Relaxed structures from a DFT study of the reaction SiH3* → SiH2* + H* (further dissociation; following SiH4 → SiH3* + H*; the grafted Si is bonded to one Pt of the surface) on bare Pt(111)

They can include metastable forms and reference structures, such as a clean host or a free molecule. Learned potentials proposed many of the starting structures, and made any amorphous part.

A slab (H4Pt64Si), relaxed in r2SCAN+rVV10 with the first 32 atoms held:
69
Lattice="11.1024 0 0 -5.5512 9.615 0 0 0 22.5" pbc="T T F"
Pt 0 1.602 6
Pt 2.776 1.602 6
Pt 5.551 1.602 6
Pt 8.327 1.602 6
Pt -1.388 4.006 6
Pt 1.388 4.006 6
Pt 4.163 4.006 6
Pt 6.939 4.006 6
Pt -2.776 6.41 6
Pt 0 6.41 6
Pt 2.776 6.41 6
Pt 5.551 6.41 6
Pt -4.163 8.814 6
Pt -1.388 8.814 6
Pt 1.388 8.814 6
Pt 4.163 8.814 6
Pt 1.388 0.801 8.266
Pt 4.163 0.801 8.266
Pt 6.939 0.801 8.266
Pt 9.715 0.801 8.266
Pt 0 3.205 8.266
Pt 2.776 3.205 8.266
Pt 5.551 3.205 8.266
Pt 8.327 3.205 8.266
Pt -1.388 5.609 8.266
Pt 1.388 5.609 8.266
Pt 4.163 5.609 8.266
Pt 6.939 5.609 8.266
Pt -2.776 8.012 8.266
Pt 0 8.012 8.266
Pt 2.776 8.012 8.266
Pt 5.551 8.012 8.266
Pt -0.003 0.004 10.505
Pt 8.328 0.003 10.504
Pt -1.391 2.416 10.528
Pt 1.386 2.403 10.51
Pt 4.165 2.403 10.504
Pt 6.94 2.415 10.515
Pt -2.763 4.8 10.55
Pt -0.013 4.8 10.528
Pt 2.771 4.808 10.503
Pt 5.561 4.808 10.522
Pt -4.158 7.201 10.524
Pt -1.399 7.203 10.517
Pt 1.385 7.207 10.504
Pt 4.176 7.205 10.512
Pt -2.775 9.613 10.504
Pt 0.001 9.613 10.504
Pt 0 1.59 12.795
Pt 2.778 1.6 12.789
Pt 5.55 1.594 12.788
Pt 8.327 1.586 12.793
Pt 1.399 4.012 12.792
Pt 4.143 3.991 12.782
Pt 6.936 3.961 12.833
Pt -2.74 6.431 12.839
Pt 0.012 6.414 12.791
Pt 2.774 6.412 12.788
Pt 5.513 6.432 12.835
Pt -4.16 8.837 12.784
Pt -1.382 8.815 12.788
Pt 1.387 8.813 12.788
Pt 4.159 8.813 12.79
Pt -1.36 3.988 12.931
H 6.923 5.628 13.68
Si -1.185 3.848 15.234
H -0.608 2.538 15.65
H 8.568 3.984 15.846
H -0.309 4.933 15.755

A slab (H4Pt64Si), relaxed in r2SCAN+rVV10 with the first 32 atoms held:
69
Lattice="11.1024 0 0 -5.5512 9.615 0 0 0 22.5" pbc="T T F"
Pt 0 1.602 6
Pt 2.776 1.602 6
Pt 5.551 1.602 6
Pt 8.327 1.602 6
Pt -1.388 4.006 6
Pt 1.388 4.006 6
Pt 4.163 4.006 6
Pt 6.939 4.006 6
Pt -2.776 6.41 6
Pt 0 6.41 6
Pt 2.776 6.41 6
Pt 5.551 6.41 6
Pt -4.163 8.814 6
Pt -1.388 8.814 6
Pt 1.388 8.814 6
Pt 4.163 8.814 6
Pt 1.388 0.801 8.266
Pt 4.163 0.801 8.266
Pt 6.939 0.801 8.266
Pt 9.715 0.801 8.266
Pt 0 3.205 8.266
Pt 2.776 3.205 8.266
Pt 5.551 3.205 8.266
Pt 8.327 3.205 8.266
Pt -1.388 5.609 8.266
Pt 1.388 5.609 8.266
Pt 4.163 5.609 8.266
Pt 6.939 5.609 8.266
Pt -2.776 8.012 8.266
Pt 0 8.012 8.266
Pt 2.776 8.012 8.266
Pt 5.551 8.012 8.266
Pt -0.002 0.009 10.496
Pt 2.774 0 10.498
Pt 8.325 0.002 10.501
Pt -1.391 2.417 10.526
Pt 1.387 2.419 10.54
Pt 4.161 2.41 10.515
Pt 6.937 2.418 10.511
Pt -2.764 4.8 10.54
Pt 2.756 4.795 10.549
Pt 5.535 4.8 10.538
Pt -1.398 7.194 10.513
Pt 1.383 7.206 10.502
Pt 4.17 7.201 10.505
Pt 6.938 7.197 10.515
Pt -0.004 9.614 10.501
Pt 0.012 4.793 10.562
Pt -0.016 1.568 12.792
Pt 2.787 1.551 12.782
Pt 5.554 1.588 12.787
Pt 8.307 1.583 12.791
Pt 6.93 3.965 12.831
Pt -2.758 6.438 12.838
Pt 5.513 6.445 12.832
Pt -0.007 6.451 12.797
Pt 2.776 6.459 12.783
Pt -4.17 8.834 12.784
Pt -1.388 8.812 12.791
Pt 1.38 8.817 12.792
Pt 4.156 8.822 12.787
Pt -1.422 3.996 12.908
Pt 4.167 4.005 12.858
Pt 1.392 4.028 12.989
H 6.927 5.62 13.686
H 2.84 3.809 13.96
Si -0.089 3.919 14.773
H -0.068 2.691 15.616
H -0.111 5.091 15.691

A slab (H4Pt64Si), relaxed in r2SCAN+rVV10 with the first 32 atoms held:
69
Lattice="11.1024 0 0 -5.5512 9.615 0 0 0 22.5" pbc="T T F"
Pt 0 1.602 6
Pt 2.776 1.602 6
Pt 5.551 1.602 6
Pt 8.327 1.602 6
Pt -1.388 4.006 6
Pt 1.388 4.006 6
Pt 4.163 4.006 6
Pt 6.939 4.006 6
Pt -2.776 6.41 6
Pt 0 6.41 6
Pt 2.776 6.41 6
Pt 5.551 6.41 6
Pt -4.163 8.814 6
Pt -1.388 8.814 6
Pt 1.388 8.814 6
Pt 4.163 8.814 6
Pt 1.388 0.801 8.266
Pt 4.163 0.801 8.266
Pt 6.939 0.801 8.266
Pt 9.715 0.801 8.266
Pt 0 3.205 8.266
Pt 2.776 3.205 8.266
Pt 5.551 3.205 8.266
Pt 8.327 3.205 8.266
Pt -1.388 5.609 8.266
Pt 1.388 5.609 8.266
Pt 4.163 5.609 8.266
Pt 6.939 5.609 8.266
Pt -2.776 8.012 8.266
Pt 0 8.012 8.266
Pt 2.776 8.012 8.266
Pt 5.551 8.012 8.266
Pt -0.003 0.023 10.523
Pt 2.773 0.001 10.503
Pt 5.553 0.002 10.5
Pt 8.33 0.006 10.501
Pt 1.376 2.401 10.528
Pt 4.161 2.406 10.503
Pt 6.945 2.42 10.513
Pt -0.015 4.809 10.545
Pt 2.765 4.806 10.497
Pt 5.558 4.813 10.515
Pt -4.154 7.206 10.529
Pt -1.4 7.203 10.53
Pt 1.377 7.205 10.508
Pt 4.176 7.21 10.506
Pt -1.38 2.423 10.551
Pt -2.759 4.803 10.56
Pt 2.792 1.604 12.799
Pt 5.549 1.6 12.79
Pt 8.304 1.583 12.794
Pt 1.425 4.012 12.792
Pt 4.14 3.998 12.786
Pt 6.903 3.965 12.829
Pt 2.773 6.414 12.787
Pt 5.504 6.435 12.835
Pt 0.043 6.456 12.836
Pt -4.167 8.842 12.79
Pt -1.384 8.848 12.786
Pt 1.392 8.822 12.786
Pt 4.158 8.805 12.788
Pt 0.021 1.557 12.918
Pt -2.78 6.468 12.878
Pt -1.393 3.984 12.966
H 6.891 5.598 13.698
H -1.348 5.668 13.75
Si -0.655 2.731 14.771
H 9.415 2.112 15.647
H 0.372 3.353 15.652

A slab (H4Pt64Si), relaxed in r2SCAN+rVV10 with the first 32 atoms held:
69
Lattice="11.1024 0 0 -5.5512 9.615 0 0 0 22.5" pbc="T T F"
Pt 0 1.602 6
Pt 2.776 1.602 6
Pt 5.551 1.602 6
Pt 8.327 1.602 6
Pt -1.388 4.006 6
Pt 1.388 4.006 6
Pt 4.163 4.006 6
Pt 6.939 4.006 6
Pt -2.776 6.41 6
Pt 0 6.41 6
Pt 2.776 6.41 6
Pt 5.551 6.41 6
Pt -4.163 8.814 6
Pt -1.388 8.814 6
Pt 1.388 8.814 6
Pt 4.163 8.814 6
Pt 1.388 0.801 8.266
Pt 4.163 0.801 8.266
Pt 6.939 0.801 8.266
Pt 9.715 0.801 8.266
Pt 0 3.205 8.266
Pt 2.776 3.205 8.266
Pt 5.551 3.205 8.266
Pt 8.327 3.205 8.266
Pt -1.388 5.609 8.266
Pt 1.388 5.609 8.266
Pt 4.163 5.609 8.266
Pt 6.939 5.609 8.266
Pt -2.776 8.012 8.266
Pt 0 8.012 8.266
Pt 2.776 8.012 8.266
Pt 5.551 8.012 8.266
Pt 2.767 0.007 10.503
Pt 5.546 0.005 10.503
Pt 8.322 0.027 10.522
Pt 11.092 0.008 10.497
Pt 1.374 2.418 10.519
Pt 4.16 2.41 10.5
Pt 6.941 2.418 10.534
Pt 2.747 4.807 10.513
Pt 5.559 4.807 10.517
Pt -1.405 7.21 10.512
Pt 1.379 7.22 10.498
Pt 4.166 7.209 10.505
Pt 6.936 7.206 10.519
Pt 9.696 2.419 10.551
Pt -2.758 4.803 10.569
Pt -0.025 4.799 10.551
Pt 0.001 1.574 12.778
Pt 2.764 1.611 12.791
Pt 5.509 1.606 12.792
Pt 4.128 4.007 12.778
Pt 6.903 3.988 12.844
Pt 2.767 6.432 12.784
Pt 5.498 6.442 12.832
Pt -2.765 6.479 12.84
Pt -0.005 6.474 12.786
Pt -1.4 8.839 12.792
Pt 1.374 8.823 12.795
Pt 4.145 8.816 12.789
Pt -4.178 8.851 12.786
Pt 8.279 1.553 12.907
Pt 1.41 4.039 12.867
Pt -1.38 4.051 13.003
H 6.913 5.687 13.687
H 0.083 4.1 13.97
Si 8.772 2.835 14.749
H 7.696 3.439 15.587
H 9.773 2.253 15.687

A slab (H4Pt64Si), relaxed in r2SCAN+rVV10 with the first 32 atoms held:
69
Lattice="11.1024 0 0 -5.5512 9.615 0 0 0 22.5" pbc="T T F"
Pt 0 1.602 6
Pt 2.776 1.602 6
Pt 5.551 1.602 6
Pt 8.327 1.602 6
Pt -1.388 4.006 6
Pt 1.388 4.006 6
Pt 4.163 4.006 6
Pt 6.939 4.006 6
Pt -2.776 6.41 6
Pt 0 6.41 6
Pt 2.776 6.41 6
Pt 5.551 6.41 6
Pt -4.163 8.814 6
Pt -1.388 8.814 6
Pt 1.388 8.814 6
Pt 4.163 8.814 6
Pt 1.388 0.801 8.266
Pt 4.163 0.801 8.266
Pt 6.939 0.801 8.266
Pt 9.715 0.801 8.266
Pt 0 3.205 8.266
Pt 2.776 3.205 8.266
Pt 5.551 3.205 8.266
Pt 8.327 3.205 8.266
Pt -1.388 5.609 8.266
Pt 1.388 5.609 8.266
Pt 4.163 5.609 8.266
Pt 6.939 5.609 8.266
Pt -2.776 8.012 8.266
Pt 0 8.012 8.266
Pt 2.776 8.012 8.266
Pt 5.551 8.012 8.266
Pt -0.003 0.022 10.522
Pt 2.774 0 10.502
Pt 5.554 0.002 10.5
Pt 8.33 0.007 10.502
Pt 1.375 2.401 10.527
Pt 4.162 2.405 10.503
Pt 6.947 2.419 10.513
Pt -0.014 4.809 10.544
Pt 2.767 4.807 10.496
Pt 5.56 4.812 10.515
Pt -4.153 7.206 10.529
Pt -1.398 7.202 10.53
Pt 1.378 7.206 10.508
Pt 4.177 7.211 10.506
Pt -1.38 2.423 10.55
Pt -2.759 4.804 10.559
Pt 2.793 1.604 12.796
Pt 5.552 1.6 12.788
Pt 8.306 1.584 12.797
Pt 1.426 4.013 12.789
Pt 4.143 3.999 12.784
Pt 6.905 3.966 12.829
Pt 2.774 6.416 12.785
Pt 5.507 6.434 12.833
Pt 0.045 6.457 12.835
Pt -4.165 8.842 12.79
Pt -1.384 8.848 12.785
Pt 1.395 8.823 12.786
Pt 4.162 8.806 12.788
Pt 0.023 1.558 12.917
Pt -2.777 6.467 12.88
Pt -1.391 3.984 12.964
H 6.893 5.602 13.699
H -1.351 5.665 13.749
Si -0.652 2.733 14.77
H 0.379 3.354 15.647
H 9.421 2.114 15.651
